Task: estimate the r2SCAN+rVV10 result for the reaction AsH2* → AsH* + H* (decomposition of an adsorbed fragment; the group's H moves to a surface P atom that is three or more bonds from its site) at two bonded surface atoms (In-AsH2 and P-H) on otherwise adsorbate-free InP(110) surface (in-plane supercell area 1.47 nm²).
Answer: d(H–P) at the TS (bond formed) 1.72 Å, TS bond length of the As–H bond that is cleaved 1.82 Å and lower bound on the magnitude of the imaginary frequency at the transition state 679 cm-1

Task: estimate the HISS result for H_i in the interface region of Al2O3 on As-terminated GaAs(001) (3.5 Å into the amorphous Al2O3 from interface 2, the lower As-terminated (001) face of GaAs against Al2O3, bonded to 1 O at charge +1, bonded to 1 Al at charge -1) (remark: one site in one model; shallow levels aren't counted).
Answer: lowest-energy charge state over the entire GaAs bandgap -1 e

Task: estimate the r2SCAN ΔSCF result for a Ga atom (with a share of the trapped electrons; neighbours O at 1.90, 1.92 and 1.92 Å; nearest metal Ga at 2.60 Å; 2.77 Å from the defect) at an O vacancy holding one H (charge -1; as H on metal; the missing O was bonded to 1 In and 2 Ga; nearest metals Ga at 1.8 Å, Ga at 2.0 Å, In at 2.4 Å, Ga at 2.8 Å and In at 3.1 Å) in amorphous In-Ga-O with In:Ga = 2:1 (remark: not checked against measurements; a learned potential made the glass; it may ionize in a larger cell; metals trap two of the electrons, and in HSE06 such forms are almost never as stable as charge +1; without the cell's charged background, about 0.2 eV higher per unit of positive charge).
Answer: ΔEB(Ga 2p) with respect to the pristine-film Ga average -0.50 eV

Task: estimate the optB88-vdW//rev-vdW-DF2 result for CH3* on iPr-amd-precovered Si-terminated CoSi2(111) (1.3 iPr-amd per nm²) (1.49 nm² cell, iPr-amd: N,N'-diisopropylacetamidinate) (remark: the same calculation in rev-vdW-DF2 missed its lab check on clean surfaces).
Answer: adsorption energy (negative values indicate binding) -2.26 eV

Task: estimate the r2SCAN+rVV10 result for tetragonal P42/nmc Hf0.5Zr0.5O2 with Ba and Ta substituting 3.12% and 6.25% of the cations, respectively (fully relaxed, single Zr15Hf14Ta2BaO64 SQS) (remark: the tetragonal cell is distorted, and is tetragonal only on average).
Answer: effective coordination number of Ba 7.9, average bond length of Ba 2.541 Å, effective coordination number of O 3.1 and average bond length of O 2.124 Å

Q: What does optB88-vdW//rev-vdW-DF2 give for H2O on Cp-precovered Rh(211) (1.7 Cp/nm²) (slab cell with a surface area of 1.78 nm²) (remark: the same calculation in rev-vdW-DF2 missed its lab check on clean surfaces; the search may have missed a lower arrangement of the layer)?
A: The adsorption energy (negative values indicate binding) is -0.64 eV.

Task: estimate the r2SCAN+rVV10 result for one Zn adatom on F/TiN(111) (θ_F = 1 ML, F on the sites of the next N layer) (remark: this method missed its lab check on metal adatoms; an idealized termination).
Answer: atomic adsorption energy with respect to the isolated atom (negative means binding) -0.113 eV

Q: What does PW6B95-D3(BJ)//ωB97X-D3(BJ) give for the gas-phase silylation RuF5 + SiHCl3 → Ru(SiCl3)F4 + HF (remark: not checked against measurements; a species has a lower, rearranged form)?
A: The ΔH of reaction at 298 K is -154.3 kJ mol⁻¹.

Q: What does HSE06 give for a Ga vacancy paired with substitutional Fe on the Ga site (V_Ga–Fe_Ga) in wurtzite GaN (global-minimum configuration found for each charge state) (remark: the spin is unsure; it may have changed its form; not checked against measurements)?
A: The strain-induced shift in formation energy under -2% in-plane biaxial strain on (001), charge state q = 0 is 73 meV.

Q: What does r2SCAN+rVV10 give for an O atom (bonded to O, and to Si of the surface) of intact adsorbed O3 on uncovered (100) face of Si0.5Ge0.5, reconstructed into asymmetric dimers with primitive (2×2) periodicity (at a coverage of 0.82/nm²) (remark: one random arrangement of the alloy; at best metastable, as a reacted form is lower)?
A: The d(O–O) is 1.53 Å, the adsorbate–surface O–Si bond length is 1.69 Å and the height z (z = 0 at the top heavy atom of the adsorbate-free surface) is 1.1 Å.

Q: What does B2GP-PLYP-D3(BJ)//ωB97X-D3(BJ) give for the gas-phase dissociative ionization e⁻ + Ru(CO)3(NCMe) → Ru(CO)2(NCMe)⁺ (rearranged) + CO + 2 e⁻ (NCMe: acetonitrile) (remark: not checked against measurements)?
A: The 0 K thermochemical threshold energy is 8.52 eV.

Task: estimate the HSE06 result for substitutional Ti on the Hf site (Ti_Hf) in HfO2 [Pca2_1] (charge +1, spin 1/2, about C1 symmetry, nucleus: Hf with 7 O at 2.09 to 2.23 Å, 2.13 Å from the atom with the most spin) (remark: hardly checked against measurements for such a metal; a lower, rearranged state exists; the electron may be partly the host's own; the isotropic part lacks core polarization).
Answer: smallest-magnitude principal value of the ¹⁷⁷Hf hyperfine tensor -16.0 MHz, ¹⁷⁷Hf HFC principal value Aii (second largest in magnitude) -16.2 MHz and hafnium-177 hyperfine interaction tensor eigenvalue farthest from zero -17.7 MHz

Q: What does rev-vdW-DF2 give for the band of the Si-H stretch of SiH bonded to three Si (2 modes per cell) beside the reacting site before the step SiHCl3(g) → SiHCl2* + Cl* (at two neighbouring top atoms (bare Si and bare Si)) on Si(111) slab with H atoms on the remaining surface sites (1.2 nm² per periodic cell)?
A: The avg. bond length (stretching bonds) is 1.508 Å.

Task: estimate the r2SCAN+rVV10 result for the band of the antisymmetric C-H stretch of CH3 bonded to C (6 modes per cell) at the reacting site after the step O-H* + Hf(OEt)4 → O-Hf(OEt)3* + EtOH on hydroxylated α-cristobalite SiO2(101) (single silanols, 4.9 OH/nm²) (1.6 nm² per periodic cell) (remark: such values missed their lab check in r2SCAN+rVV10; the product may have lower forms).
Answer: harmonic wave number of the lowest-energy mode in the band 3083 cm-1 and upper end of the band's harmonic frequency range 3107 cm-1

Q: What does ωB97M-V/SMD//B3LYP-D4 give for the intermediate in the aqueous cleavage of the Si-H bond of Si(SiH3)3-H (a cluster model of silicon) by OH⁻ (1 further explicit water, etchant at 1 mol/L, associative path; at this point: adduct)?
A: The Wiberg bond order between the central Si and the leaving H is 0.89, the IAO charge on the central Si atom is 0.50 e, the q_IAO(leaving H) is -0.16 e and the bond order (Wiberg) of the new Si–O linkage is 0.49.

Task: estimate the HSE06 on r2SCAN geometries result for a Ga atom (bonded to 4 O; to 5 O without the defect; 3.86 Å from the defect) at interstitial H (charge -1; as a hydroxyl; nearest metals Ga at 2.4 Å, Ga at 2.5 Å, Ga at 2.8 Å, Ga at 3.0 Å and Ga at 3.2 Å) in amorphous Ga-Zn-O with Ga:Zn = 5:1 (remark: such values missed their lab check; a learned potential made the glass; metals trap two of the electrons; includes a lasting rearrangement of the glass).
Answer: gallium-71 quadrupolar coupling C_Q 39.1 MHz